Q: What does PBEsol on HSE06 geometries give for a Mo dopant on a Ge site in rutile germanium dioxide (P4_2/mnm) (charge 0, spin 1, about D2h symmetry, nucleus: Ge with 6 O at 1.88 to 1.90 Å, 3.45 Å from the atom with the most spin, mean of 4 alike)?
A: The C_Q(⁷³Ge) is 12.7 MHz and the Voronoi spin population of the atom is 0.006 electrons.